Mg3CdZn2S6 in R3m, neutral Mg vacancy (site 2 of 3), 48-atom cell / r²SCAN+rVV10 / theoretical largest gap near E_F 2.159 eV / theoretical highest occupied to lowest unoccupied eigenvalue gap 0.000 eV
La6In2O in Fm-3m, neutral La-on-In antisite, 36-atom cell, from the pure elements / HSE06 (remark: doubtful: it includes the strain energy of another functional's geometry) / E_f 2.6 eV
TiGaF5 in C2/c, neutral Ga vacancy, 28-atom cell, from the pure elements / r2SCAN (remark: doubtful: it includes the strain energy of another functional's geometry) / E_f 0.9 eV
MgCu2In in P63/mmc / PBEsol (remark: without LO-TO splitting) / maximum zone-center phonon frequency (no LO-TO splitting) 273 cm-1
Zr2AuZn in P4/mmm, (110) facet, 8.7 Å film / rev-vdW-DF2 / workfunction 4.1 eV
NbMoCr4 in F-43m / PBEsol / average volume per atom 13 Å³/atom
MgNbPd6 in P4/mmm, neutral Pd vacancy (next to 4 Mg and 8 Pd), 32-atom cell, from the pure elements / BEEF-vdW (remark: doubtful: it includes the strain energy of another functional's geometry) / E_f 1.5 eV
TiRh2Fe in C2/m / r2SCAN (remark: doubtful: it relaxed to a cell whose proportions differ from the given one's by over 8%) / magnetic moment per atom 0.9 μ_B/atom
MnPd8 in I4/mmm / PBEsol / lowest ω_opt(Γ) (< 0 if imaginary) 122.1 cm-1
Sr2RhGa6 in P-3m1 / WC / average DOS within approximately ±0.2 eV of the Fermi level 0.454 states/eV per atom
Nb6BiSb in Pm-3 / MS2 / average DOS within approximately ±0.4 eV of the Fermi level 0.638 states/eV per atom
SrCa2N2 in P-3m1, (11-20) surface, 5.9 Å film / PBEsol+D3 / ionization potential (IP) 2.0 eV
Ga5AlN3As3 in P31m, Sn-for-As substitution (next to 1 Al and 3 Ga), 1 in 9 / LDA / average DOS within approximately ±0.4 eV of the Fermi level 0.192 states/eV per atom
Ca2Pt3NiSi4 in P-4m2, neutral Pt vacancy (4-fold site), 30-atom cell, from the pure elements / AM05 (remark: doubtful: it includes the strain energy of another functional's geometry) / E_f 2.7 eV
Rb2NbCl6 in Fm-3m, neutral native Nb interstitial, 36-atom cell / r2SCAN / maximum change in position of a host atom 0.139 angstrom
MgAg8In2 in C2/m / r2SCAN / formation energy from the elements -0.1 eV/atom
Cd3Zn2S3Te2 in I-4m2 / r2SCAN / average volume per atom 27 Å³/atom
Ga2S2Te in R-3m, atomically thin sheet, 2 layers / HSE06+D3(BJ) / theoretical energy band gap 0.0 eV
LaSb2 in P21/c, (010) facet, 3.6 Å film / HISS / workfunction 3.5 eV
IrPt4 in I4/m / PBEsol / average volume per atom 15 Å³/atom
Ti2IrSi2 in C2/m, (010) facet, 5.8 Å film / PBEsol / surface energy γ 2.5 J m⁻²
IrCu in P4/nmm, (110) facet, 7.7 Å film / r²SCAN+SOC / average DOS within approximately ±0.2 eV of the Fermi level 1.014 states/eV per atom
Ba3MgAg2 in P4/mmm, (110) facet, 11.4 Å film / HSE06 / average DOS within approximately ±0.2 eV of the Fermi level 0.961 states/eV per atom
Cd3Zn2S5, (100) thin film, about 8 Å thick ({110} on the underlying cubic axes), with Te for the outermost S / SCAN+rVV10 / ionization potential (IP) 5.0 eV
Zr3AlN, (110) thin film, about 10 Å thick, with Zn for the outermost Al / PBEsol / average DOS within approximately ±0.2 eV of the Fermi level 0.888 states/eV per atom
TiV4Pt5 in P4/mmm, (110) surface, 5.7 Å film / PBEsol / average DOS within approximately ±0.2 eV of the Fermi level 1.126 states/eV per atom / spin polarisation near the Fermi level 1.08 % / largest on-site spin moment 0.554 μB
La3Cu2Zn in P4/mmm, (110) surface, 10.3 Å film / HISS (remark: doubtful: it includes the strain energy of another functional's geometry) / surface energy γ 0.8 J m⁻²
Y3PtPd2Sn3 in P-62m, (10-10) facet, 19.3 Å film / PBEsol / average DOS within approximately ±0.2 eV of the Fermi level 0.493 states/eV per atom
GaAl4B3P8 in Cm, neutral Al vacancy (site 3 of 3), 32-atom cell, from the pure elements / MACE-MPA-0+D3(BJ) (machine-learned potential) (remark: doubtful: the cell, or its vacuum, may be too small for this result) / E_f 2.3 eV
MgLaSn in P31m, neutral native Sn interstitial, 27-atom cell, from the pure elements / r²SCAN+D3(BJ)-ATM+SOC (remark: doubtful: it includes the strain energy of another functional's geometry) / E_f 0.9 eV
W2SeTe3, sheet / PBEsol (remark: doubtful) / electron affinity 3.4 eV
NiTe2V2O10 in P-1, neutral O vacancy (next to 1 Ni and 2 Te), 30-atom cell / PBEsol+DMFT / largest persistent d-electron local moment in the paramagnet 1.796 μB / largest unscreened (instantaneous) d-shell local moment 1.862 μB